Calculated properties

Compound  Case  Functional  Upward displacement of the AlBr after 195.98 fs [Å]  Upward displacement of the AlBr after 246.62 fs [Å]  Upward displacement of the AlBr after 305.06 fs [Å]
(110) surface of aluminum, initially bare, with 6.7 bromine atoms added per square nanometer  recoil ejection of AlBr from the surface, AlBr with its shared ligands kicked outward normal to the surface, its Al bonded to 7 surface Al and 1 surface Br atoms, its Br atoms making 1 bonds to surface Al, Al 2.24 Å under the uppermost atom, 0.90 nm², 0 K, one run at 3.651 eV recoil  r²SCAN molecular dynamics  3.50  4.03  4.51